SrCaBi (I4/mmm) was studied in r2SCAN meta-GGA, where its computed band gap equals 0.00 eV.